Computed values

rev-vdW-DF2//r2SCAN+rVV10 run on SiMe3(NMe2) adsorbed on GaAs(100)-(2×2), ending in As dimers with one H each, molecular adsorbate, areal density 0.78 nm⁻² (remark: not checked against measurements; at best metastable, as a reacted form is lower in r2SCAN+rVV10) finished: adsorbate binding energy Eb (more negative = stronger binding) = -0.58 eV
r2SCAN meta-GGA run on amorphous In-Ga-Zn-O (In:Ga:Zn = 1:1:2), Zn atom (bonded to 4 O; 2.67 Å from the defect) at interstitial H (charge -1; as H on metal; nearest metals Zn at 1.8 Å, Zn at 1.8 Å, Zn at 2.5 Å, Zn at 2.7 Å and In at 3.0 Å) (remark: such values missed their lab check; a learned potential made the glass; usually not the lowest form at this charge) finished: C_Q (e²qQ/h) of ⁶⁷Zn = -20.2 MHz, electric-field-gradient (EFG) asymmetry η = 0.47
r2SCAN meta-GGA run on amorphous In-Ga-Zn-O (In:Ga:Zn = 5:1:3), O atom (bonded to 2 In and 1 Ga; 3.44 Å from the defect) at an O vacancy (charge 0; the missing O was bonded to 2 In, 1 Ga and 1 Zn; nearest metals In at 1.7 Å, In at 1.9 Å, Zn at 2.6 Å, Ga at 3.2 Å and Ga at 3.3 Å) (remark: not checked against measurements; a learned potential made the glass; with the core hole its sign may differ) finished: initial-state O 1s core-level binding energy shift relative to the O average in the defect-free film = -0.03 eV, initial-state O 1s core-level binding energy shift relative to the same atom in the defect-free structure = -0.20 eV
r2SCAN meta-GGA run on orthorhombic Ni2Si (#62), migration of the Be interstitial, lattice constants ordered as b < a < c finished: beryllium Bader net charge in the minimum-energy state = 1.57 e, magnetic moment of Be in the lowest-energy state = 0 μB, defect relaxation volume in the ground state = 11.7 Å³, minimum Be-Ni distance in the ground state = 1.94 Å, minimum Be-Si distance in the ground state = 2.30 Å
HSE06 hybrid DFT run on periclase (MgO), defect pair of N substituting for O and H at an interstitial site, charge -1, spin 1/2, about Cs symmetry, nucleus: O with 1 H at 1.91 Å and 6 Mg at 2.02 to 2.26 Å, 1.91 Å from the atom with the most spin, mean of 2 alike (remark: this charge is never the stable one) finished: ¹⁷O isotropic hyperfine coupling constant = -92.2 MHz, axial component of the ¹⁷O hyperfine tensor, (A∥ − A_iso)/2 = -20.7 MHz, ∫(ρ↑ − ρ↓) dV over the atom's Voronoi cell = 0.123 electrons, net s-electron spin within the atom's projector augmented-wave sphere = 0.011 electrons, p contribution to the site's PAW-sphere spin magnetisation = 0.102 electrons
r2SCAN-D4/SMD//B3LYP-D4 run on aqueous oxidation of the Si-H bond of Si-H on the dimer of a nine-atom cage cut from Si(100) and capped with H (a cluster model of silicon) by peracetic acid with HF, 1 mol dm⁻³ preassociated etchant, 3 further water molecules treated explicitly, oxidation in one elementary step (remark: this method missed its lab check; the change with temperature is unreliable; another saddle is lower in this method) finished: log10 of the per-bond transition state theory rate in s⁻¹ at 80 °C with 1 M preformed etchant complex = -0.8
PBEsol ΔSCF on r2SCAN+rVV10 geometries run on α-cristobalite SiO2(101) bearing 4.9 Si-H bonds per nm², surface O atom (bonded to Si, and to O of the adsorbate; 1.3 Å below the adsorbate-free surface's top heavy atom) beside adsorbed atomic O, 0.61 nm⁻² coverage (remark: its lab check passed, but had no case like this; at best metastable, as a reacted form is lower; a bond of the surface opens; less sure, as electrons probably drifted into a level that the hole pulls down) finished: BE(O 1s) relative to E_vac of the surface prior to adsorption (single-line experimental calibration) = 538.84 eV, ΔBE(O 1s) vs. the substrate peak = 1.13 eV
DFT (PBEsol) run on Ru(0001) with no preadsorbed species, band of the symmetric Ti-Cl stretch of Cl bonded to Ru and Ti (mixed with the Ru-Cl stretch of Cl bonded to Ru and Ti; one mode per cell) at the reacting site before the step TiCl3* → TiCl2* + Cl* (earlier: TiCl4 dissociates at its bond to Cl), 1.0 nm² supercell (remark: not checked against measurements) finished: per-cell infrared absorption intensity for light polarized normal to the surface = 8.1 km/mol